{"formula": "amorphous GaZnO_x (Ga/Zn = 5/1)", "case": "O atom (neighbours Ga at 1.85 Å (which has 4 O), Ga at 1.85 Å (4 O), Zn at 1.99 Å (5 O)), non-defective cell, melt-quench realization 6", "xc": "r2SCAN ΔSCF", "remark": "not checked against measurements; a learned potential made the glass", "O 1s chemical shift in binding energy, referenced to the average of all O sites in the defect-free film [eV]": 0.00}
{"formula": "amorphous Ga-Zn oxide (Ga:Zn = 1:2)", "case": "O atom (bonded to 1 Ga and 4 Zn; to 4 Zn without the defect; 3.32 Å from the defect) at an O vacancy (charge 0; the missing O was bonded to 4 Zn; nearest metals Zn at 1.5 Å, Zn at 1.6 Å, Zn at 1.9 Å, Zn at 2.2 Å and Zn at 3.1 Å)", "xc": "r2SCAN meta-GGA", "remark": "such values missed their lab check; a learned potential made the glass; the sign means little, as η is near 1", "NQCC C_Q for ¹⁷O [MHz]": -1.18, "quadrupolar asymmetry parameter η_Q": 0.95}
{"formula": "antipolar Pbca-Hf0.5Zr0.5O2 with 6.25% of the host cations replaced by barium and 3.12% of the oxygen sites left vacant to compensate", "case": "+2% biaxial strain relative to the polar phase's (111) plane, lowest-energy orientation for this phase, one Hf15Zr15Ba2O62 SQS cell", "xc": "HSE06 on r2SCAN+rVV10 geometries", "remark": "not checked against measurements", "computed VBM–CBM gap (counting any defect levels) [eV]": 5.44}
{"formula": "ZrSiO4 (zirconium silicate)", "sg": "I41/amd", "case": "Ru_Zr center", "xc": "r2SCAN with HSE06 band edges", "remark": "the carriers may be the host's own; a charge may not be stable", "lower limit of the stable charge states [e]": -4}
{"formula": "zinc-blende gallium arsenide", "sg": "F-43m", "case": "C_As-Te_As pair, charge 0, Cs symmetry, local vibrational mode: the highest of 3, mainly a stretch of Ga-C", "xc": "r2SCAN meta-GGA", "vibrational frequency in the harmonic approximation [cm-1]": 589, "harmonic vibrational frequency (64-site supercell, single k-point) [cm-1]": 581, "harmonic vibrational wavenumber after ¹²C → ¹³C isotopic substitution of the defect's C [cm-1]": 567}
{"formula": "fluorine-passivated α-Al2O3(0001) with 10.2 fluorine atoms per nm²", "case": "ligand transfer F* + SiCl4 → Cl* + SiFCl3, which hands Cl to a top Al atom (originally bonded to 2 O and 2 F; already with 1 Cl in place of as many F), periodic surface cell, 1.37 nm² in area", "xc": "rev-vdW-DF2//r2SCAN+rVV10", "remark": "not checked against measurements; other bonds change too; the product has a lower form; the starting surface has a lower form", "reaction energy at infinite separation of both reactants and products [eV]": 2.16, "desorption energy (E_des) of the gas-phase product [eV]": 1.60}
{"formula": "dissociation of adsorbed CH3OH to adsorbed CH3O and H on Ru(0001) with 2.5 preadsorbed acetylacetonate ligands per nm²", "case": "1.59 nm² cell, acac: acetylacetonate", "xc": "r2SCAN+rVV10//rev-vdW-DF2", "remark": "the same calculation in rev-vdW-DF2 missed its lab check on clean surfaces' barriers; any barrier to entering the layer is left out", "saddle-point energy with respect to the gaseous reactant [eV]": -0.22}
{"formula": "Co–CH3CH(CH3)NCHCNCH(CH3)CH3 bond cleavage, Co(CH3CH(CH3)NCHCNCH(CH3)CH3)* → Co* + CH3CH(CH3)NCHCNCH(CH3)CH3*, on Co/Si-terminated CoSi2 (110)", "xc": "harmonic transition-state theory on RPBE//rev-vdW-DF2", "remark": "an earlier saddle may be higher", "log10(k_f/s⁻¹) at 200 °C": 10.4, "log10(k_f/s⁻¹) at 300 °C": 10.8, "log10(k_f/s⁻¹) at 400 °C": 11.0, "common logarithm of the rate constant of the back reaction in s⁻¹ per site, at 300 °C and unit coverages": 6.3}
{"formula": "S vacancy near the interface between amorphous Al2O3 and monolayer MoS2, Al2O3 on top", "case": "1.5 Å into the monolayer MoS2 from interface 1, at a site bonded to 3 Mo, Fermi level at the VBM of monolayer MoS2, against orthorhombic S8", "xc": "r2SCAN+rVV10", "remark": "one site in one model; a broken-symmetry spin state; not checked against measurements", "defect formation energy E_f for q = -1 [eV]": 4.32}
{"formula": "low quartz (silica)", "case": "N_O-Li_i pair, charge +1, spin 1/2, about C1 symmetry, nucleus: Si with 3 O at 1.59 to 1.64 Å, 1 N at 1.72 Å and 1 Li at 2.58 Å, 1.72 Å from the atom with the most spin", "xc": "DD-PBE0 on HSE06 geometries", "remark": "the isotropic part lacks core polarization", "isotropic hyperfine constant a(²⁹Si) [MHz]": 38.7, "²⁹Si dipolar hyperfine coupling T (A∥ = a_iso + 2T) [MHz]": -0.69}
{"formula": "SiH2I2 on Cp-covered NiSi(111) (mixed Ni/Si termination, initially 1.9 Cp ligands per nm²)", "case": "slab area 1.54 × 10⁻¹⁴ cm² per cell", "xc": "rev-vdW-DF2", "remark": "this method missed its lab check on clean surfaces; an adsorbed state may be short-lived; the clean surface's cell may differ in width; it binds differently on the clean surface", "adsorption energy relative to that on the clean surface (positive = destabilized) [eV]": 0.06}
{"formula": "P_Si with additional H near the interface of HfO2/SiO2 on strained Si0.75Ge0.25(001) (strained to Si)", "case": "interface 1 (upper (001) face of Si0.75Ge0.25 under SiO2), 2.1 Å into Si0.75Ge0.25", "xc": "HSE06 hybrid DFT", "remark": "one site in one model; its depth differs with its charge; this method missed its lab check", "Fermi-contact term A_iso for Si-29, atom of highest spin density, q = +1 [MHz]": -398.3}
{"formula": "CH3CH(CH3)OH* → CH3CH(CH3)O* + H*, Rh(111), 2.5 Me-amd nm⁻² precoverage", "case": "1.57 nm² cell, Me-amd: N,N'-dimethylacetamidinate", "xc": "r2SCAN+rVV10//rev-vdW-DF2", "remark": "the same calculation in rev-vdW-DF2 missed its lab check on clean surfaces' barriers; any barrier to entering the layer is left out; the slab's lower magnetic state isn't used", "saddle-point energy with respect to the gaseous reactant [eV]": -0.32}
{"formula": "amorphous mixed oxide of indium, gallium and zinc in the atomic proportions 2:1:1", "case": "Zn atom (neighbours O at 1.98, 2.02, 2.06 and 2.19 Å; H at 1.85 Å; nearest metal Ga at 2.87 Å; 1.75 Å from the defect) at an O vacancy holding two H (charge 0; as two H on metals; the missing O was bonded to 1 In, 2 Ga and 1 Zn; nearest metals Ga at 1.7 Å, Zn at 1.8 Å, In at 2.2 Å, Ga at 3.1 Å and In at 3.7 Å)", "xc": "r2SCAN ΔSCF", "remark": "not checked against measurements; a learned potential made the glass", "Zn 2p chemical shift in binding energy, referenced to the average of all Zn sites in the defect-free film [eV]": 0.34}
{"formula": "Ta3B4", "sg": "Immm", "case": "(010) top surface, current along [100], single crystal with fully diffuse surfaces", "xc": "r2SCAN + a Boltzmann size-effect model", "remark": "not checked against measurements; its bulk resistivity comes from a calculation that missed its lab check", "line resistivity at 295 K (5 nm CD, aspect ratio 1) [micro-ohm cm]": 24.6, "line resistivity at 295 K (10 nm CD, aspect ratio 1) [micro-ohm cm]": 15.9, "line resistivity at 295 K (20 nm CD, aspect ratio 1) [micro-ohm cm]": 11.5}
{"formula": "amorphous InGaZnO4 of low density (4.75 g/cm³)", "case": "O vacancy holding one H (charge 0; as H on metal; the missing O was bonded to 2 In and 1 Zn; nearest metals In at 2.1 Å, Zn at 2.5 Å, In at 2.5 Å, Zn at 2.6 Å and Zn at 3.7 Å)", "xc": "LAK on r2SCAN geometries", "remark": "not checked against measurements; a learned potential made the glass; this form is never the stable one in HSE06", "rms width of the whole ESR spectrum from In, Ga and H hyperfine coupling [mT]": 782.4, "RMS field spread σ_B of the whole In, Ga and H EPR hyperfine pattern about its center of gravity (largest single-nucleus contribution excluded) [mT]": 12.3, "normalized participation ratio of the spin density (~170-atom cell)": 0.020}
{"formula": "BP (F-43m) with Se on 3.12% of the P sites (1.3×10²¹ cm⁻³)", "case": "periodic array of neutral dopants, at the undoped r2SCAN lattice, no spin-orbit coupling", "xc": "LAK on r2SCAN geometries", "remark": "not checked against measurements", "free-electron-to-donor ratio n/N_D": 1}
{"formula": "gaseous Nb(OEt)", "case": "name: ethoxoniobium", "xc": "binary-encounter-Bethe (BEB) theory on G0W0 levels//ωB97X-D3(BJ)", "remark": "not checked against measurements", "peak electron-impact total ionization cross section (TICS) [Å²]": 15.1, "position of the maximum in the electron ionisation cross-section [eV]": 67}
{"formula": "bare diamond(100), with symmetric dimers (2×1)", "case": "surface C atom (bonded to 3 C, and to O of the adsorbate; 0.1 Å above the adsorbate-free surface's top heavy atom) beside intact adsorbed acetic acid, coverage 0.99 per nm²", "xc": "HSE06 ΔSCF on r2SCAN+rVV10 geometries", "remark": "a lower magnetic state wasn't used; at best metastable, as a reacted form is lower", "C 1s binding energy (referenced to the vacuum level of the adsorbate-free surface, calibrated to one measured line) [eV]": 291.66, "C 1s CLS relative to the substrate component [eV]": 0.66}
{"formula": "F on O's site in amorphous Ga-Zn oxide (Ga:Zn = 1:1)", "case": "at an O site originally bonded to Ga at 1.80 Å, Ga at 1.83 Å, Zn at 1.95 Å", "xc": "HSE06 (relaxed in HSE06)", "remark": "a learned potential made the glass; not checked against measurements; one site in one model", "Fermi level, counted upwards from the conduction band minimum, at which the ion takes two electrons and parts into a neutral O vacancy and a distant ion (charge +1) [eV]": 0.08}
{"formula": "Ni(iPr-amd)2 adsorbed on Al/Ni-terminated NiAl(110) precovered with 8.5 H per nm²", "case": "1.64 nm² cell, iPr-amd: N,N'-diisopropylacetamidinate", "xc": "rev-vdW-DF2", "remark": "this method missed its lab check on clean surfaces", "adsorption energy E_ads (negative = bound) [eV]": -1.52, "adsorption energy relative to that on the clean surface (positive = destabilized) [eV]": 0.55}
{"formula": "La2O3(0001) (hexagonal, hydroxylated, 10.0 OH/nm²)", "case": "band of the Si-O stretch of O bonded to three La and Si (mixed with the symmetric La-O stretch of O bonded to three La and Si; one mode per cell) at the reacting site after the step O-H* + SiMe3(NMe2) → O-SiMe3* + HNMe2, computational cell 1.2 nm² in area", "xc": "DFT (PBEsol)", "remark": "such values missed their lab check in r2SCAN+rVV10; one of several forms of this termination; the product may have lower forms", "vibrational frequency in the harmonic approximation [cm-1]": 918}
{"formula": "monoclinic P21/c Hf0.25Zr0.75O2 with 6.25% cation-site Sr doping and 3.12% of O sites vacant for charge compensation", "case": "no applied stress, one SQS realization with cell contents Zr23Hf7Sr2O62", "xc": "r2SCAN meta-GGA", "average low-frequency dielectric constant at constant strain": 19.7, "minimum principal static dielectric constant (clamped, constant strain)": 16.5, "middle eigenvalue of the static dielectric tensor at fixed strain": 21.0, "largest principal static dielectric constant at fixed strain": 21.7}
{"formula": "wurtzite gallium nitride", "sg": "P63mc", "case": "Ir_i center, charge +3, atom: N with 4 Ga at 2.00 to 2.07 Å and 1 Ir at 2.22 Å, 2.2 Å from the defect", "xc": "r2SCAN meta-GGA", "N Bader charge q (ground state) [e]": -1.50, "shift in the QTAIM atomic charge of N from its value in the defect-free crystal [e]": 0.11}